Hf2NP(11-20) slab in R-3m, #166, film 3.4 angstroms in thickness; GGA-PBE; mean distance to the nearest neighbour: 2.174 Å; distance between the film's outermost nuclei: 2.747 Å; shortest distance between two atoms: 2.055 Å
AgSn2 in I4/mmm, (110) surface, 9.1 Å film; GGA-PBEsol; mean distance to the nearest neighbour: 2.878 Å; distance between the film's outermost nuclei: 6.938 Å; shortest distance between two atoms: 2.843 Å
Cu (copper) in Fm-3m, #225, (110) face, film 5.1 angstroms in thickness; GGA-PBEsol; mean distance to the nearest neighbour: 2.457 Å; distance between the film's outermost nuclei: 3.607 Å; shortest distance between two atoms: 2.457 Å
BaLa2ZrO6(001) slab in P21/c, #14, film 9.0 angstroms in thickness; GGA-PBEsol; mean distance to the nearest neighbour: 2.131 Å; distance between the film's outermost nuclei: 7.545 Å; shortest distance between two atoms: 1.977 Å
TiNiSi4(11-20) slab in R-3m, #166, film 7.3 angstroms in thickness; GGA-PBEsol; mean distance to the nearest neighbour: 2.322 Å; distance between the film's outermost nuclei: 5.497 Å; shortest distance between two atoms: 2.259 Å
IrCoGe2 in P21, (001) surface, 14.4 Å film; GGA-PBEsol; mean distance to the nearest neighbour: 2.396 Å; distance between the film's outermost nuclei: 12.77 Å; shortest distance between two atoms: 2.320 Å
TiSiGe(110) slab in F222, #22, film 6.3 angstroms in thickness; GGA-PBEsol; mean distance to the nearest neighbour: 2.447 Å; distance between the film's outermost nuclei: 5.894 Å; shortest distance between two atoms: 2.394 Å
InAlB2Sb4(010) slab in Cm, #8, film 8.1 angstroms in thickness; GGA-PBEsol; mean distance to the nearest neighbour: 2.381 Å; distance between the film's outermost nuclei: 7.473 Å; shortest distance between two atoms: 2.244 Å